DFT results

## FeCoBe8AlSi (space group #160), gap: HSE06, wavelength: 365, period: 100, width: 30, height: 150
an index that was given by hand results
remark: a lower bound, with an index that was given by hand
wire grid polarizer contrast ratio at 365 nm: 67.6 dB

## SrRhO3 (space group Pnma)
Meep, on r²SCAN results
wire grid polarizer contrast ratio at 365 nm: 9.1 dB
TM transmittance of the wire-grid polarizer at 365 nm: 60 %

## TaPtGa (space group #63)
Meep, on r²SCAN results
wire grid polarizer contrast ratio at 365 nm: 31.8 dB
TM transmittance of the wire-grid polarizer at 365 nm: 65 %

## NiGeTe (space group #198)
Meep, on r²SCAN results
wire grid polarizer contrast ratio at 365 nm: 32.9 dB
TM transmittance of the wire-grid polarizer at 365 nm: 69 %

## SrRh2Al4Si2 (space group #123)
Meep, on r²SCAN results
wire grid polarizer contrast ratio at 365 nm: 29.0 dB
TM transmittance of the wire-grid polarizer at 365 nm: 66 %

## Zr3Ru5SiSb2 (space group #156)
Meep, on r²SCAN with the gap of HSE06 results
wire grid polarizer contrast ratio at 365 nm: 54.0 dB
TM transmittance of the wire-grid polarizer at 365 nm: 56 %

## W3MoAl4B4 (space group #38)
Meep, on r²SCAN results
remark: a lower bound
wire grid polarizer contrast ratio at 365 nm: 67.6 dB

## Zr2CoNiGeSb (space group R3m), gap: G0W0, wavelength: 365, period: 100, width: 30, height: 150
Meep, on r²SCAN with the gap of G₀W₀@r²SCAN results
wire grid polarizer contrast ratio at 365 nm: 48.6 dB
TM transmittance of the wire-grid polarizer at 365 nm: 59 %

## diamond cubic elemental silicon (space group #227)
Meep, on r²SCAN with the gap of HSE06 results
wire grid polarizer contrast ratio at 365 nm: 9.2 dB
TM transmittance of the wire-grid polarizer at 365 nm: 65 %

## SrRh2Si2 (space group #139)
Meep, on r²SCAN results
wire grid polarizer contrast ratio at 365 nm: 25.3 dB
TM transmittance of the wire-grid polarizer at 365 nm: 66 %

## Ca5Al2Sb6 (space group #55), gap: G0W0, wavelength: 365, period: 100, width: 30, height: 150
Meep, on r²SCAN with the gap of G₀W₀@r²SCAN results
wire grid polarizer contrast ratio at 365 nm: 43.1 dB
TM transmittance of the wire-grid polarizer at 365 nm: 57 %

## Tm6BiO12 (space group R-3)
Meep, on r²SCAN results
wire grid polarizer contrast ratio at 365 nm: 2.8 dB
TM transmittance of the wire-grid polarizer at 365 nm: 87 %

## Sc4Ir7As6 (space group #229)
Meep, on r²SCAN results
wire grid polarizer contrast ratio at 365 nm: 45.8 dB
TM transmittance of the wire-grid polarizer at 365 nm: 61 %

## RhVO4 (rhodium orthovanadate) (space group #9)
Meep, on r²SCAN+U with the gap of HSE06 results
wire grid polarizer contrast ratio at 365 nm: 25.6 dB
TM transmittance of the wire-grid polarizer at 365 nm: 66 %

## HfTa7Ge8As7Se (space group #99)
Meep, on r²SCAN results
wire grid polarizer contrast ratio at 365 nm: 58.4 dB
TM transmittance of the wire-grid polarizer at 365 nm: 58 %

## Sc5Sb4Se (space group #87)
Meep, on r²SCAN results
wire grid polarizer contrast ratio at 365 nm: 28.3 dB
TM transmittance of the wire-grid polarizer at 365 nm: 65 %

## Ba6Bi3O2 (space group #139)
Meep, on r²SCAN results
wire grid polarizer contrast ratio at 365 nm: 16.9 dB
TM transmittance of the wire-grid polarizer at 365 nm: 70 %

## CaNi2O3(O2) (space group #59)
Meep, on r²SCAN+U with the gap of HSE06 results
wire grid polarizer contrast ratio at 365 nm: 8.0 dB
TM transmittance of the wire-grid polarizer at 365 nm: 74 %

## Li2ZrBi2 (space group P-3m1)
Meep, on r²SCAN results
wire grid polarizer contrast ratio at 365 nm: 29.1 dB
TM transmittance of the wire-grid polarizer at 365 nm: 65 %

## Ca7Bi3O2 (space group #65)
Meep, on r²SCAN+rVV10 results
wire grid polarizer contrast ratio at 365 nm: 25.9 dB
TM transmittance of the wire-grid polarizer at 365 nm: 66 %

## BiAsSe3 (space group Pnma)
Meep, on r²SCAN+rVV10 with the gap of HSE06 results
wire grid polarizer contrast ratio at 365 nm: 48.1 dB
TM transmittance of the wire-grid polarizer at 365 nm: 59 %

## Sc5Ge3 (space group #193)
Meep, on r²SCAN results
wire grid polarizer contrast ratio at 365 nm: 21.4 dB
TM transmittance of the wire-grid polarizer at 365 nm: 65 %

## BaNi4O8 (space group #166), gap: own, wavelength: 365, period: 100, width: 30, height: 150
Meep, on r²SCAN+U results
wire grid polarizer contrast ratio at 365 nm: 16.4 dB
TM transmittance of the wire-grid polarizer at 365 nm: 64 %

## Ta2ReAu3 (space group #129)
Meep, on r²SCAN results
wire grid polarizer contrast ratio at 365 nm: 42.9 dB
TM transmittance of the wire-grid polarizer at 365 nm: 62 %